First-principles data

According to DFT-r2SCAN, AlK2H4F (space group P4/mmm, no. 123) has a density of 1.67 g/cm³, an energy above competing phases of 38 meV/atom and a cohesive energy of 2.86 eV/atom.
At the DFT-r2SCAN level, Ti2LuN (space group Cmmm, no. 65) shows a density of 7.40 g/cm³, an energy above competing phases of 132 meV/atom, a cohesive energy of 5.58 eV/atom and a states at Fermi level of 0.86 per eV per atom.
At the DFT-r2SCAN level, Ga4Ti2Zr (space group I4/mmm, no. 139) shows a density of 6.68 g/cm³, an energy above competing phases of -6 meV/atom, a cohesive energy of 4.35 eV/atom and a states at Fermi level of 0.61 per eV per atom.
At the DFT-r2SCAN level, cubic WNaO3 shows a density of 7.27 g/cm³, an energy above competing phases of 4 meV/atom, a cohesive energy of 5.80 eV/atom and a states at Fermi level of 0.19 per eV per atom.
At the DFT-r2SCAN level, Nd2Th3 (space group R-3m) shows a density of 9.82 g/cm³, an energy above competing phases of 16 meV/atom and a states at Fermi level of 1.28 per eV per atom.
At the DFT-r2SCAN level, Ni2Mg4La (space group I4/mmm, no. 139) shows a density of 4.35 g/cm³, an energy above competing phases of 290 meV/atom, a cohesive energy of 2.75 eV/atom and a states at Fermi level of 0.76 per eV per atom.
According to DFT-r2SCAN, orthorhombic VErO3 has a density of 8.05 g/cm³ and an energy above competing phases of -35 meV/atom.
According to DFT-r2SCAN, InMoZr2 (space group P4/mmm, no. 123) has a density of 7.98 g/cm³, an energy above competing phases of 9 meV/atom, a cohesive energy of 5.13 eV/atom and a states at Fermi level of 0.55 per eV per atom.
At the r²SCAN+U level, MnAg2F6 (space group P-3, no. 147) shows a density of 5.44 g/cm³ and an energy above competing phases of -16 meV/atom.
At the DFT-r2SCAN level, CaY6S8 (space group Fm-3m) shows a density of 4.09 g/cm³, an energy above competing phases of 11 meV/atom, a cohesive energy of 5.72 eV/atom and a states at Fermi level of 0.27 per eV per atom.
At the DFT-r2SCAN level, MgBa2F6 (space group I4/mmm, no. 139) shows a density of 5.14 g/cm³, an energy above competing phases of 7 meV/atom and a cohesive energy of 5.30 eV/atom.
According to r²SCAN+rVV10, BiGeSe (space group C2/m, no. 12) has a density of 6.73 g/cm³, an energy above competing phases of 163 meV/atom and a cohesive energy of 3.18 eV/atom.
According to DFT-r2SCAN, Hf5AgSn3 (space group P63/mcm) has a density of 11.96 g/cm³, an energy above competing phases of 25 meV/atom, a cohesive energy of 5.33 eV/atom and a states at Fermi level of 0.63 per eV per atom.
At the DFT-r2SCAN level, InY2 (space group P6_3/mmc, no. 194) shows a density of 5.70 g/cm³, an energy above competing phases of -3 meV/atom, a cohesive energy of 4.04 eV/atom and a states at Fermi level of 0.59 per eV per atom.
According to DFT-r2SCAN, V2LiN3 (space group P6_3/mcm, no. 193) has a density of 5.04 g/cm³, an energy above competing phases of 19 meV/atom, a cohesive energy of 5.34 eV/atom and a states at Fermi level of 0.24 per eV per atom.
At the r²SCAN+rVV10 level, zinc-blende BeS (space group F-43m) shows a density of 2.37 g/cm³, an energy above competing phases of -1241 meV/atom and a cohesive energy of 4.71 eV/atom. In experiments on it, the density is 2.36 g/cm³ (cubic, 298 K) and the cohesive energy is 200.8 kcal/mol (zincblende).
At the r²SCAN+U level, Mn2Sc2O7 (space group Fd-3m) shows a density of 4.70 g/cm³ and an energy above competing phases of -35 meV/atom.
According to DFT-r2SCAN, spinel cobalt rhodite has a density of 7.10 g/cm³, an energy above competing phases of 10 meV/atom and a cohesive energy of 4.84 eV/atom.
According to DFT-r2SCAN, NaCuTiS3 (space group Pnma) has a density of 3.47 g/cm³, an energy above competing phases of -22 meV/atom and a cohesive energy of 4.33 eV/atom.
At the DFT-r2SCAN level, Mg2ZnSe2S (space group Cmc21) shows a density of 3.54 g/cm³, an energy above competing phases of 29 meV/atom and a cohesive energy of 3.45 eV/atom.
At the r²SCAN+U level, CaMo2O4 (space group Fd-3m) shows a density of 5.15 g/cm³ and an energy above competing phases of 34 meV/atom.
At the DFT-r2SCAN level, MgGa2 (space group P63/mmc) shows a density of 4.93 g/cm³, an energy above competing phases of -4 meV/atom, a cohesive energy of 2.61 eV/atom and a states at Fermi level of 0.23 per eV per atom.
At the DFT-r2SCAN level, Pt5Ni6 (space group P1, no. 1) shows a density of 15.39 g/cm³, an energy above competing phases of 31 meV/atom, a cohesive energy of 5.21 eV/atom and a states at Fermi level of 0.73 per eV per atom.
At the DFT-r2SCAN level, LaLi4P2 (space group R-3m, no. 166) shows a density of 3.18 g/cm³, an energy above competing phases of 10 meV/atom, a cohesive energy of 3.41 eV/atom and a states at Fermi level of 0.28 per eV per atom.
According to r²SCAN+U, Ni2ZnO4 (space group I4_1/a, no. 88) has a density of 5.95 g/cm³ and an energy above competing phases of -20 meV/atom.
According to r²SCAN+U+rVV10, Ni(NO3)2·2H2O (space group P2_1/c, no. 14) has a density of 2.68 g/cm³ and an energy above competing phases of -7 meV/atom.
At the DFT-r2SCAN level, lithium metaaluminate (LiAlO2) (space group I-42d, no. 122) shows a density of 2.72 g/cm³, an energy above competing phases of 30 meV/atom and a cohesive energy of 5.65 eV/atom. In the lab, LiAlO2 (phase not stated) shows a density of 2.554 g/cm³.
According to r²SCAN+U, PbFe2(AsO4)2(OH)2 (space group C2/m) has a density of 5.30 g/cm³ and an energy above competing phases of 7 meV/atom. In experiments on PbFe2(AsO4)2(OH)2 (carminite, Cccm), the density is 5.22 g/cm³ (natural mineral, minor P and S).
At the r²SCAN+rVV10 level, CrBrCl2 (space group C2/m) shows a density of 3.57 g/cm³, an energy above competing phases of 1 meV/atom and a cohesive energy of 3.38 eV/atom.
At the DFT-r2SCAN level, corundum-type Ta2Mg4O9 shows a density of 6.22 g/cm³, an energy above competing phases of -24 meV/atom and a cohesive energy of 6.31 eV/atom.
According to DFT-r2SCAN, Nb5Se4 (space group I4/m, no. 87) has a density of 7.60 g/cm³, an energy above competing phases of 12 meV/atom, a cohesive energy of 5.50 eV/atom and a states at Fermi level of 0.53 per eV per atom.
According to DFT-r2SCAN, Al2Ca5 (space group Ibam, no. 72) has a density of 1.89 g/cm³, an energy above competing phases of 24 meV/atom, a cohesive energy of 2.68 eV/atom and a states at Fermi level of 0.34 per eV per atom.